Compound	Symmetry	Functional	Remark	Mixing enthalpy with respect to P4/mbm TiV2Ge2 and P4/mbm ZrV2Ge2 [meV atom⁻¹]
ZrTiV4Ge4	P4/m	LDA	doubtful: it includes the strain energy of another functional's geometry	7.793